DFT results

At the DFT-HSE06 level, a fluorine–gallium defect pair (F$_{\mathrm{i}}$–Ga$_{\mathrm{Zr}}$) in monoclinic O$_2$Zr (charge -1, spin 1/2, about C1 symmetry, nucleus: Zr with 7 O at 2.09 to 2.29 Å and 1 F at 2.15 Å, 2.22 Å from the atom with the most spin) (remark: this charge is never the stable one; the isotropic part is numerically unsure by about 3 MHz; the isotropic part lacks core polarization) shows a smallest-magnitude principal value of the ⁹¹Zr hyperfine tensor of 11.8 MHz, a ⁹¹Zr principal hyperfine coupling constant of intermediate magnitude of 12.2 MHz and a largest-magnitude principal value of the ⁹¹Zr hyperfine tensor of 14.2 MHz.
At the DFT-HSE06 level, a nitrogen–lithium defect pair (N$_{\mathrm{O}}$–Li$_{\mathrm{Zn}}$) in GaInO$_4$Zn [P2/m, No. 10] (cation-ordered structure, O site coordinated by 2 Ga + 2 Zn, average distance 1.99 Å, total magnetic moment 1 μB for q = +3 and 2 μB for q = +2, metastable configuration for q = +2) (remark: one charge is never the lowest (negative U); such barriers missed their lab check, and real ones can be far lower) shows an E$_b$,p (classical, CC diagram, q = +2 before capture) of 0.20 eV.